Relaxed structures from a DFT study of Cu(dmap)2 adsorbed on Al-terminated θ-CuAl2(001) precovered with 2.7 CH3CH(CH2)CH3 per nm²

They can include metastable forms and reference structures, such as a clean host or a free molecule. Learned potentials proposed many of the starting structures, and made any amorphous part.

A slab (Al80C30Cu31H69N2O2), relaxed in rev-vdW-DF2 with the first 60 atoms held:
214
Lattice="13.5152 0 0 0 13.5152 0 0 0 27.5" pbc="T T F"
Al 2.275 0.068 6
Al 5.474 0.428 6
Al 13.447 2.275 6
Al 3.131 2.635 6
Al 7.681 2.771 6
Al 10.88 3.131 6
Al 5.338 4.978 6
Al 8.537 5.338 6
Al 13.087 5.474 6
Al 2.771 5.834 6
Al 10.744 7.681 6
Al 0.428 8.041 6
Al 4.978 8.177 6
Al 8.177 8.537 6
Al 2.635 10.384 6
Al 5.834 10.744 6
Al 10.384 10.88 6
Al 0.068 11.24 6
Al 8.041 13.087 6
Al 11.24 13.447 6
Cu 0 0 7.218
Cu 9.461 1.352 7.218
Cu 5.406 2.703 7.218
Cu 1.352 4.055 7.218
Cu 10.812 5.406 7.218
Cu 6.758 6.758 7.218
Cu 2.703 8.109 7.218
Cu 12.164 9.461 7.218
Cu 8.109 10.812 7.218
Cu 4.055 12.164 7.218
Al 3.987 0.924 8.435
Al 7.186 1.284 8.435
Al 11.736 1.419 8.435
Al 1.419 1.779 8.435
Al 9.393 3.627 8.435
Al 12.591 3.987 8.435
Al 3.627 4.122 8.435
Al 6.826 4.482 8.435
Al 1.284 6.33 8.435
Al 4.482 6.69 8.435
Al 9.033 6.826 8.435
Al 12.232 7.186 8.435
Al 6.69 9.033 8.435
Al 9.889 9.393 8.435
Al 0.924 9.529 8.435
Al 4.122 9.889 8.435
Al 12.096 11.736 8.435
Al 1.779 12.096 8.435
Al 6.33 12.232 8.435
Al 9.529 12.591 8.435
Cu 0 0 9.653
Cu 9.461 1.352 9.653
Cu 5.406 2.703 9.653
Cu 1.352 4.055 9.653
Cu 10.812 5.406 9.653
Cu 6.758 6.758 9.653
Cu 2.703 8.109 9.653
Cu 12.164 9.461 9.653
Cu 8.109 10.812 9.653
Cu 4.055 12.164 9.653
Al 2.808 5.802 10.743
Al 5.839 10.677 10.727
Al 2.308 0.088 10.825
Al 13.406 2.308 10.754
Al 7.7 2.799 10.803
Al 5.346 4.952 10.796
Al 8.535 5.328 10.826
Al 10.675 7.719 10.779
Al 0.456 8.05 10.843
Al 4.981 8.136 10.791
Al 8.141 8.564 10.83
Al 2.615 10.368 10.82
Al 10.406 10.901 10.843
Al 0.086 11.233 10.78
Al 8.052 13.107 10.827
Al 5.428 0.438 10.863
Al 3.147 2.663 10.873
Al 10.829 3.168 10.884
Al 13.085 5.449 10.87
Al 11.232 13.464 10.889
Cu 0.01 0.025 12.116
Cu 2.719 8.143 12.149
Cu 12.202 9.477 12.092
Cu 4.019 12.105 12.122
Cu 9.51 1.388 12.213
Cu 5.341 2.667 12.177
Cu 1.362 4.033 12.151
Cu 10.823 5.394 12.177
Cu 6.719 6.809 12.17
Cu 8.195 10.835 12.155
Al 12.302 7.205 12.949
Al 4.472 9.742 12.933
Al 6.336 12.267 12.922
Al 7.171 1.273 13.026
Al 1.606 1.702 12.969
Al 11.933 1.795 13.002
Al 6.938 4.431 12.985
Al 1.316 6.33 13.002
Al 4.369 6.389 12.953
Al 9.053 6.966 12.976
Al 1.659 11.804 13.009
Al 12.064 11.794 13.055
Al 10.045 9.525 13.345
Al 4.117 0.704 13.525
Al 9.526 3.67 13.515
Al 7.052 9.074 13.461
Al 9.223 12.723 13.493
Al 3.619 3.839 13.583
Al 12.766 4.359 13.645
Al 0.814 9.245 13.584
Cu 10.835 11.511 15.027
O 10.274 9.438 15.141
O 8.877 12.569 15.285
H 2.058 4.028 15.36
H 3.221 9.624 15.382
H 5.285 10.551 15.449
H 1.643 0.223 15.462
C 4.475 0.306 15.487
C 9.507 3.417 15.535
C 3.066 3.607 15.517
H 7.627 5.493 15.512
H 12.36 6.113 15.465
H 9.136 7.759 15.514
H 5.319 8.151 15.531
H 5.45 13.306 15.489
C 12.575 5.031 15.566
C 0.558 8.841 15.566
H 6.822 11.472 15.645
H 11.584 0.855 15.731
H 2.895 2.537 15.7
H 8.671 2.702 15.655
H 0.72 7.757 15.728
H 12.996 9.023 15.748
N 7.04 9.371 15.664
H 10.427 2.863 15.796
H 5.076 5.613 15.844
H 3.396 11.993 15.832
H 9.573 0.918 15.864
H 11.623 4.575 15.867
H 6.825 7.282 15.928
H 13.048 13.387 15.911
H 4.658 1.27 15.986
H 3.442 6.281 16.025
C 6.253 10.588 15.965
C 6.254 8.197 16.106
C 9.487 8.671 16.051
H 7.119 0.907 16.208
H 0.357 2.717 16.189
C 9.097 0.029 16.308
H 9.97 5.389 16.332
C 3.504 12.977 16.328
C 12.136 0.201 16.42
H 1.051 5.185 16.4
C 2.888 9.346 16.398
H 1.237 10.705 16.409
C 2.108 0.065 16.451
C 7.865 5.078 16.506
C 4.204 5.654 16.517
H 3.087 8.271 16.527
C 8.281 9.482 16.5
H 8.582 10.539 16.483
C 9.289 4.547 16.555
C 1.401 9.622 16.583
H 5.515 3.097 16.719
H 7.148 4.269 16.702
C 0.054 4.824 16.712
C 3.667 4.253 16.777
N 11.325 12.537 16.781
H 11.254 7.74 16.874
C 7.79 0.46 16.954
H 2.139 1.039 16.966
H 1.452 12.918 17.038
C 0.144 3.341 17.072
H 3.501 9.897 17.128
H 6.075 10.641 17.054
C 10.335 8.222 17.232
H 6.013 8.282 17.182
H 12.402 0.776 17.327
H 7.702 5.858 17.268
H 13.023 11.416 17.308
C 4.728 3.374 17.439
C 10.035 12.964 17.361
H 7.273 13.116 17.408
H 12.694 3.01 17.49
H 2.846 4.359 17.517
H 4.508 6.15 17.454
H 7.994 9.22 17.537
H 7.971 1.21 17.74
H 13.148 6.711 17.731
H 5.065 12.334 17.74
C 4.047 12.746 17.747
H 4.288 2.441 17.822
H 0.921 3.143 17.828
C 12.082 11.744 17.761
H 9.56 12.081 17.821
H 9.781 7.499 17.852
H 10.616 9.073 17.871
C 9.591 4.062 17.98
C 13.18 5.636 17.956
C 1.02 9.287 18.033
H 10.605 3.641 18.058
H 11.501 10.862 18.054
H 10.211 0.196 18.163
H 13.45 9.344 18.201
H 4.087 0.186 18.298
H 8.877 3.274 18.271
H 5.207 3.894 18.285
H 12.187 5.337 18.326
H 1.335 8.259 18.275
H 3.4 12.059 18.32
H 9.504 4.879 18.716
H 1.518 9.965 18.748
H 12.309 12.343 18.666
H 0.391 5.483 18.773

A slab (Al80C30Cu31H69N2O2), relaxed in rev-vdW-DF2 with the first 60 atoms held:
214
Lattice="13.5152 0 0 0 13.5152 0 0 0 27.5" pbc="T T F"
Al 2.275 0.068 6
Al 5.474 0.428 6
Al 13.447 2.275 6
Al 3.131 2.635 6
Al 7.681 2.771 6
Al 10.88 3.131 6
Al 5.338 4.978 6
Al 8.537 5.338 6
Al 13.087 5.474 6
Al 2.771 5.834 6
Al 10.744 7.681 6
Al 0.428 8.041 6
Al 4.978 8.177 6
Al 8.177 8.537 6
Al 2.635 10.384 6
Al 5.834 10.744 6
Al 10.384 10.88 6
Al 0.068 11.24 6
Al 8.041 13.087 6
Al 11.24 13.447 6
Cu 0 0 7.218
Cu 9.461 1.352 7.218
Cu 5.406 2.703 7.218
Cu 1.352 4.055 7.218
Cu 10.812 5.406 7.218
Cu 6.758 6.758 7.218
Cu 2.703 8.109 7.218
Cu 12.164 9.461 7.218
Cu 8.109 10.812 7.218
Cu 4.055 12.164 7.218
Al 3.987 0.924 8.435
Al 7.186 1.284 8.435
Al 11.736 1.419 8.435
Al 1.419 1.779 8.435
Al 9.393 3.627 8.435
Al 12.591 3.987 8.435
Al 3.627 4.122 8.435
Al 6.826 4.482 8.435
Al 1.284 6.33 8.435
Al 4.482 6.69 8.435
Al 9.033 6.826 8.435
Al 12.232 7.186 8.435
Al 6.69 9.033 8.435
Al 9.889 9.393 8.435
Al 0.924 9.529 8.435
Al 4.122 9.889 8.435
Al 12.096 11.736 8.435
Al 1.779 12.096 8.435
Al 6.33 12.232 8.435
Al 9.529 12.591 8.435
Cu 0 0 9.653
Cu 9.461 1.352 9.653
Cu 5.406 2.703 9.653
Cu 1.352 4.055 9.653
Cu 10.812 5.406 9.653
Cu 6.758 6.758 9.653
Cu 2.703 8.109 9.653
Cu 12.164 9.461 9.653
Cu 8.109 10.812 9.653
Cu 4.055 12.164 9.653
Al 13.358 2.311 10.719
Al 2.872 5.831 10.716
Al 5.028 8.263 10.736
Al 5.488 0.41 10.759
Al 3.13 2.561 10.751
Al 10.831 3.15 10.81
Al 5.431 4.968 10.835
Al 13.085 5.479 10.835
Al 10.706 7.693 10.797
Al 0.427 8.069 10.818
Al 8.018 13.089 10.773
Al 11.232 13.412 10.782
Al 2.273 13.499 10.845
Al 7.701 2.812 10.877
Al 8.564 5.307 10.903
Al 8.164 8.537 10.881
Al 2.613 10.412 10.9
Al 5.857 10.806 10.869
Al 10.378 10.835 10.877
Al 0.108 11.216 10.853
Cu 9.443 1.403 12.132
Cu 1.341 4.065 12.061
Cu 6.807 6.72 12.125
Cu 2.685 8.158 12.091
Cu 0.044 13.497 12.114
Cu 5.462 2.772 12.16
Cu 10.877 5.334 12.16
Cu 12.186 9.481 12.194
Cu 8.108 10.768 12.198
Cu 4.035 12.148 12.218
Al 7.087 1.03 12.947
Al 11.862 1.562 12.938
Al 1.48 1.846 12.934
Al 3.597 4.283 12.936
Al 4.021 0.985 13.003
Al 1.299 6.303 12.982
Al 4.487 6.821 13.01
Al 9.171 6.937 13.033
Al 12.255 7.142 13.027
Al 4.338 9.802 12.988
Al 9.559 12.634 13.017
Al 12.051 11.829 13.052
Al 6.852 8.869 13.412
Al 10.006 3.433 13.478
Al 12.843 4.099 13.536
Al 0.776 8.935 13.496
Al 10.025 9.725 13.5
Al 6.326 12.01 13.452
Al 6.192 4.747 13.588
Al 1.934 12.788 13.596
Cu 8.944 8.062 15.065
H 2.749 3.24 15.222
O 6.898 8.665 15.216
H 2.98 7.272 15.333
O 9.857 10.075 15.279
H 10.313 1.03 15.425
H 5.317 2.325 15.438
C 9.691 3.773 15.433
H 1.289 2.273 15.469
C 13.189 4.265 15.536
H 9.055 4.674 15.485
C 1.01 9.27 15.462
H 7.138 0.519 15.634
H 13.064 0.627 15.591
C 6.309 4.904 15.601
H 1.831 9.995 15.597
C 1.946 12.648 15.616
H 8.456 12.824 15.64
H 1.616 5.198 15.692
H 6.321 6.003 15.743
H 5.212 9.741 15.658
N 6.496 12.018 15.693
H 4.831 13.322 15.699
H 10.683 4.088 15.799
H 0.094 9.803 15.767
H 2.577 11.767 15.811
H 2.554 0.005 15.927
C 1.904 3.074 15.908
H 12.623 5.145 15.874
H 11.783 7.614 15.885
H 8.216 2.291 15.954
H 12.677 3.388 15.978
H 4.223 4.529 16
H 7.282 4.543 15.96
H 4.454 11.618 16.049
C 7.467 13.074 16.049
H 0.601 7.237 16.105
C 6.19 9.499 16.13
H 11.731 9.698 16.081
H 8.009 10.63 16.112
C 1.077 4.346 16.151
H 10.957 6.065 16.175
H 0.073 11.741 16.178
H 11.17 12.144 16.233
C 5.177 12.42 16.221
C 2.703 7.616 16.344
C 10.171 1.505 16.41
C 9.178 2.661 16.356
C 5.199 4.261 16.448
C 1.25 8.081 16.41
C 10.729 10.042 16.4
C 6.961 10.792 16.402
C 5.325 2.736 16.462
C 0.725 12.555 16.54
C 13.407 0.313 16.592
C 11.186 7.042 16.609
H 3.367 8.459 16.597
H 11.151 1.879 16.743
H 2.33 2.671 16.841
H 6.273 2.441 16.941
N 9.915 7.726 16.895
H 0.472 1.138 17.031
H 4.506 2.264 17.028
C 10.859 11.43 17.007
H 9.854 0.73 17.125
H 2.905 6.796 17.051
H 12.521 0.17 17.225
H 5.557 7.746 17.228
H 7.537 13.159 17.15
H 5.244 12.629 17.305
H 8.99 5.915 17.429
C 5.921 8.759 17.433
C 10.169 9.073 17.445
H 9.893 11.764 17.417
H 11.777 6.905 17.537
H 6.93 11.029 17.485
C 0.974 4.613 17.661
C 8.94 3.156 17.789
H 8.2 3.968 17.83
H 9.21 9.47 17.815
H 11.605 11.442 17.816
C 5.192 4.785 17.891
H 0.383 5.517 17.87
H 5.022 5.871 17.927
C 9.172 6.903 17.866
C 0.906 8.445 17.861
H 6.833 8.691 18.044
H 13.398 8.844 17.951
H 5.165 9.294 18.029
H 1.793 11.292 17.977
C 1.183 12.206 17.964
H 1.968 4.737 18.123
H 8.209 7.367 18.1
H 9.884 3.531 18.221
H 0.473 3.765 18.158
H 1.594 9.22 18.235
H 10.864 9.006 18.308
H 8.575 2.341 18.439
H 6.154 4.578 18.389
H 1.798 13.028 18.369
H 4.399 4.301 18.485
H 0.996 7.573 18.529
H 0.33 12.059 18.648
H 9.754 6.776 18.801

A slab (Al80C30Cu31H69N2O2), relaxed in rev-vdW-DF2 with the first 60 atoms held:
214
Lattice="13.5152 0 0 0 13.5152 0 0 0 27.5" pbc="T T F"
Al 2.275 0.068 6
Al 5.474 0.428 6
Al 13.447 2.275 6
Al 3.131 2.635 6
Al 7.681 2.771 6
Al 10.88 3.131 6
Al 5.338 4.978 6
Al 8.537 5.338 6
Al 13.087 5.474 6
Al 2.771 5.834 6
Al 10.744 7.681 6
Al 0.428 8.041 6
Al 4.978 8.177 6
Al 8.177 8.537 6
Al 2.635 10.384 6
Al 5.834 10.744 6
Al 10.384 10.88 6
Al 0.068 11.24 6
Al 8.041 13.087 6
Al 11.24 13.447 6
Cu 0 0 7.218
Cu 9.461 1.352 7.218
Cu 5.406 2.703 7.218
Cu 1.352 4.055 7.218
Cu 10.812 5.406 7.218
Cu 6.758 6.758 7.218
Cu 2.703 8.109 7.218
Cu 12.164 9.461 7.218
Cu 8.109 10.812 7.218
Cu 4.055 12.164 7.218
Al 3.987 0.924 8.435
Al 7.186 1.284 8.435
Al 11.736 1.419 8.435
Al 1.419 1.779 8.435
Al 9.393 3.627 8.435
Al 12.591 3.987 8.435
Al 3.627 4.122 8.435
Al 6.826 4.482 8.435
Al 1.284 6.33 8.435
Al 4.482 6.69 8.435
Al 9.033 6.826 8.435
Al 12.232 7.186 8.435
Al 6.69 9.033 8.435
Al 9.889 9.393 8.435
Al 0.924 9.529 8.435
Al 4.122 9.889 8.435
Al 12.096 11.736 8.435
Al 1.779 12.096 8.435
Al 6.33 12.232 8.435
Al 9.529 12.591 8.435
Cu 0 0 9.653
Cu 9.461 1.352 9.653
Cu 5.406 2.703 9.653
Cu 1.352 4.055 9.653
Cu 10.812 5.406 9.653
Cu 6.758 6.758 9.653
Cu 2.703 8.109 9.653
Cu 12.164 9.461 9.653
Cu 8.109 10.812 9.653
Cu 4.055 12.164 9.653
Al 13.118 5.506 10.747
Al 2.866 5.817 10.719
Al 10.419 10.997 10.71
Al 2.261 0.063 10.809
Al 3.149 2.588 10.806
Al 5.391 4.959 10.841
Al 8.518 5.264 10.779
Al 10.704 7.679 10.805
Al 4.957 8.143 10.841
Al 8.181 8.497 10.838
Al 2.588 10.397 10.758
Al 5.803 10.732 10.776
Al 0.078 11.233 10.787
Al 7.949 13.143 10.756
Al 11.258 0.024 10.85
Al 5.406 0.462 10.88
Al 13.43 2.281 10.893
Al 10.935 3.12 10.901
Al 0.472 8.104 10.885
Al 7.642 2.706 10.97
Cu 1.383 4.015 12.071
Cu 10.85 5.397 12.101
Cu 12.194 9.438 12.13
Cu 8.083 10.801 12.081
Cu 4.009 12.21 12.109
Cu 13.492 0.012 12.159
Cu 9.455 1.376 12.165
Cu 5.405 2.646 12.208
Cu 6.735 6.74 12.191
Cu 2.704 8.137 12.177
Al 12.379 7.144 12.939
Al 9.883 9.392 12.905
Al 1.658 1.679 12.978
Al 3.655 4.35 12.959
Al 1.379 6.295 12.99
Al 6.532 9.116 12.959
Al 4.072 9.965 13.024
Al 12.038 11.676 13.037
Al 1.686 11.852 13.009
Al 6.364 12.381 12.955
Al 9.487 12.544 12.993
Al 9.264 3.711 13.06
Al 8.99 6.632 13.184
Al 12.807 4.469 13.331
Al 6.485 4.508 13.412
Al 4.532 6.897 13.412
Al 4.192 0.802 13.51
Al 11.535 0.835 13.513
Al 7.296 1.317 13.593
Al 0.864 9.356 13.624
O 9.408 8.163 14.273
Cu 8.433 5.031 14.944
H 13.313 2.838 15.127
C 13.092 3.911 15.229
O 6.394 4.364 15.224
H 1.253 5.276 15.311
H 12.656 8.866 15.274
H 3.37 11.808 15.275
H 10.01 10.579 15.387
C 4.193 0.938 15.527
C 11.381 1.24 15.476
C 0.22 8.866 15.522
C 7.676 1.462 15.597
H 11.112 2.306 15.56
H 2.136 2.966 15.614
H 4.399 4.633 15.596
N 4.59 7.226 15.649
H 10.466 0.692 15.747
H 4.06 2.027 15.665
H 8.497 2.204 15.663
H 11.097 6.073 15.706
H 2.522 7.635 15.662
C 9.722 8.434 15.665
H 5.945 8.861 15.742
H 4.235 9.321 15.655
H 8.328 10.096 15.718
H 6.549 12.345 15.713
H 12.157 3.96 15.795
H 2.954 5.914 15.823
H 0.447 7.812 15.758
H 10.806 8.274 15.799
H 12.629 12.303 15.772
H 2.144 0.397 15.945
H 5.196 0.71 15.906
H 8.914 13.22 15.882
H 13.48 1.105 16.031
C 0.729 4.58 16.002
H 6.543 6.591 16.004
C 9.379 9.889 15.972
H 6.812 1.954 16.072
C 5.372 4.81 16.101
C 3.226 6.93 16.119
C 4.937 8.597 16.089
C 5.537 6.317 16.349
C 3.358 12.184 16.311
C 3.151 0.183 16.359
C 8.095 0.226 16.422
H 0.54 10.79 16.449
C 12.492 0.852 16.462
C 1.742 3.541 16.467
N 9.164 6.093 16.605
C 8.953 7.562 16.648
H 7.878 7.769 16.553
C 10.608 5.803 16.652
C 7.003 12.696 16.656
C 12.484 12.865 16.71
H 10.74 4.727 16.817
C 0.402 9.746 16.776
H 4.317 11.905 16.78
H 13.157 6.26 16.894
H 2.554 11.668 16.852
H 2.59 4.001 16.999
H 9.54 10.116 17.037
H 2.548 9.43 17.078
H 11.784 10.061 17.121
H 11.519 12.551 17.145
H 1.264 2.83 17.158
H 5.175 2.949 17.19
C 0.263 5.409 17.201
H 3.178 7.019 17.219
H 4.888 8.659 17.193
H 7.419 11.82 17.181
H 6.201 13.104 17.289
C 5.376 4.006 17.399
H 5.456 6.547 17.431
H 13.284 12.574 17.409
H 11.078 6.351 17.491
C 1.607 9.371 17.636
H 9.416 1.43 17.685
H 12.325 2.671 17.675
H 9.266 7.912 17.654
C 12.665 9.694 17.662
C 3.163 0.628 17.831
C 8.627 0.672 17.791
C 12.373 1.581 17.809
H 8.624 4.424 17.792
C 8.574 5.52 17.837
H 1.124 5.815 17.756
H 3.028 1.713 17.935
H 6.342 4.071 17.915
H 13.201 4.786 17.904
H 7.531 5.833 17.937
H 1.496 8.347 18.029
H 12.47 8.654 17.98
H 4.593 4.376 18.081
H 4.126 0.365 18.301
H 11.463 1.262 18.341
H 2.364 0.127 18.406
H 7.806 1.119 18.378
H 9.036 13.342 18.373
H 13.235 1.355 18.459
H 1.693 10.052 18.499
H 12.782 10.307 18.571
H 9.133 5.873 18.725

A slab (Al80C30Cu31H69N2O2), relaxed in rev-vdW-DF2 with the first 60 atoms held:
214
Lattice="13.5152 0 0 0 13.5152 0 0 0 27.5" pbc="T T F"
Al 2.275 0.068 6
Al 5.474 0.428 6
Al 13.447 2.275 6
Al 3.131 2.635 6
Al 7.681 2.771 6
Al 10.88 3.131 6
Al 5.338 4.978 6
Al 8.537 5.338 6
Al 13.087 5.474 6
Al 2.771 5.834 6
Al 10.744 7.681 6
Al 0.428 8.041 6
Al 4.978 8.177 6
Al 8.177 8.537 6
Al 2.635 10.384 6
Al 5.834 10.744 6
Al 10.384 10.88 6
Al 0.068 11.24 6
Al 8.041 13.087 6
Al 11.24 13.447 6
Cu 0 0 7.218
Cu 9.461 1.352 7.218
Cu 5.406 2.703 7.218
Cu 1.352 4.055 7.218
Cu 10.812 5.406 7.218
Cu 6.758 6.758 7.218
Cu 2.703 8.109 7.218
Cu 12.164 9.461 7.218
Cu 8.109 10.812 7.218
Cu 4.055 12.164 7.218
Al 3.987 0.924 8.435
Al 7.186 1.284 8.435
Al 11.736 1.419 8.435
Al 1.419 1.779 8.435
Al 9.393 3.627 8.435
Al 12.591 3.987 8.435
Al 3.627 4.122 8.435
Al 6.826 4.482 8.435
Al 1.284 6.33 8.435
Al 4.482 6.69 8.435
Al 9.033 6.826 8.435
Al 12.232 7.186 8.435
Al 6.69 9.033 8.435
Al 9.889 9.393 8.435
Al 0.924 9.529 8.435
Al 4.122 9.889 8.435
Al 12.096 11.736 8.435
Al 1.779 12.096 8.435
Al 6.33 12.232 8.435
Al 9.529 12.591 8.435
Cu 0 0 9.653
Cu 9.461 1.352 9.653
Cu 5.406 2.703 9.653
Cu 1.352 4.055 9.653
Cu 10.812 5.406 9.653
Cu 6.758 6.758 9.653
Cu 2.703 8.109 9.653
Cu 12.164 9.461 9.653
Cu 8.109 10.812 9.653
Cu 4.055 12.164 9.653
Al 13.397 2.276 10.74
Al 5.825 10.686 10.746
Al 2.288 0.089 10.795
Al 5.545 0.42 10.778
Al 3.184 2.647 10.801
Al 7.696 2.775 10.8
Al 10.839 3.122 10.823
Al 8.556 5.338 10.76
Al 13.115 5.559 10.764
Al 2.844 5.84 10.823
Al 10.729 7.709 10.785
Al 0.443 8.121 10.825
Al 4.96 8.133 10.828
Al 8.207 8.546 10.795
Al 2.558 10.417 10.812
Al 11.208 13.388 10.767
Al 5.318 4.994 10.892
Al 10.37 10.833 10.901
Al 0.062 11.241 10.915
Al 8.098 13.086 10.934
Cu 5.47 2.767 12.095
Cu 1.46 4.104 12.127
Cu 10.833 5.38 12.121
Cu 6.722 6.784 12.141
Cu 2.73 8.144 12.115
Cu 3.978 12.211 12.099
Cu 9.407 1.358 12.213
Cu 12.16 9.51 12.158
Cu 8.204 10.853 12.198
Cu 0.086 13.463 12.17
Al 1.562 1.808 12.919
Al 12.642 3.869 12.912
Al 7.168 4.527 12.947
Al 11.758 1.392 12.987
Al 1.206 6.362 12.986
Al 9.089 6.97 12.964
Al 4.226 9.982 12.967
Al 6.31 12.249 13.002
Al 12.198 7.198 13.057
Al 6.754 9.107 13.063
Al 11.825 11.88 13.052
Al 4.485 0.831 13.307
Al 9.714 3.575 13.416
Al 0.795 9.086 13.382
Al 7.287 1.831 13.48
Al 3.573 3.586 13.454
Al 4.673 7.314 13.491
Al 10.025 9.429 13.516
Al 9.327 12.743 13.617
Al 2.076 12.801 13.619
Cu 6.392 0.055 14.968
C 1.03 9.771 15.248
H 0.677 10.814 15.187
H 13.16 0.536 15.304
O 7.019 2.102 15.265
H 1.154 4.296 15.283
O 8.684 13.059 15.28
C 3.89 3.724 15.438
H 8.816 10.176 15.412
C 4.237 7.4 15.455
H 3.521 8.241 15.462
C 9.765 9.618 15.517
H 2.106 9.827 15.503
H 4.748 3.038 15.558
N 10.077 3.653 15.567
H 7.558 4.031 15.595
H 12.181 3.953 15.55
H 10.63 5.676 15.558
H 6.706 6.196 15.623
C 2.223 12.861 15.648
H 11.664 2.256 15.736
H 4.269 4.727 15.685
H 8.876 5.413 15.652
H 0.819 7.05 15.674
H 2.903 0.209 15.783
H 3.65 6.524 15.781
H 9.331 1.713 15.903
H 2.808 11.968 15.939
C 11.439 3.29 16.017
C 9.849 5.047 15.998
H 8.926 7.683 15.972
H 12.723 8.974 15.995
H 10.5 10.319 15.954
H 2.441 2.308 16.131
C 7.654 3.053 16.108
H 5.954 8.534 16.074
H 6.701 10.85 16.113
C 0.106 0.663 16.298
H 0.629 1.631 16.303
C 9.145 2.73 16.279
C 1.561 4.261 16.307
H 11.435 7.462 16.28
C 2.764 3.329 16.405
C 0.247 9.045 16.352
H 4.99 11.228 16.398
C 5.357 7.682 16.46
C 9.499 8.469 16.504
H 0.427 12.104 16.542
H 10.963 12.523 16.547
H 1.856 5.283 16.588
C 6.286 6.481 16.603
C 0.768 7.635 16.605
H 8.718 11.431 16.554
C 8.803 12.523 16.594
C 1.039 13.014 16.616
C 6.006 11.35 16.799
N 6.316 12.789 16.887
H 12.813 0.715 17.046
H 0.754 3.953 16.993
H 5.725 5.619 16.994
H 1.781 7.67 17.037
H 11.502 3.399 17.117
H 9.897 5.108 17.1
C 10.78 7.865 17.065
C 10.156 12.839 17.226
H 5.901 3.349 17.348
H 7.118 6.684 17.295
H 0.121 7.088 17.311
H 4.305 13.252 17.319
H 10.276 0.399 17.425
H 9.421 2.763 17.352
H 7.662 9.287 17.384
C 6.979 3.2 17.466
C 7.66 13.029 17.467
H 7.759 0.596 17.615
H 11.341 8.639 17.609
C 8.652 8.936 17.698
H 4.124 8.957 17.748
C 0.234 9.799 17.691
H 13.148 10.719 17.651
C 5.301 13.437 17.737
H 5.48 1 17.767
H 10.561 7.06 17.784
C 4.785 8.079 17.829
H 6.062 10.875 17.798
C 3.23 3.289 17.867
H 4.029 2.551 18.026
H 7.392 4.083 17.98
H 1.26 10.074 17.988
H 7.154 2.334 18.12
C 1.524 13.119 18.069
H 2.093 0.537 18.221
H 3.612 4.276 18.178
H 4.186 7.25 18.244
H 9.159 9.762 18.227
H 10.278 12.296 18.177
H 2.18 12.275 18.337
H 8.504 8.122 18.428
H 2.397 3.027 18.541
H 13.334 9.167 18.493
H 7.726 12.54 18.462
H 5.583 8.312 18.553
H 5.337 13.032 18.768
H 0.677 13.124 18.775
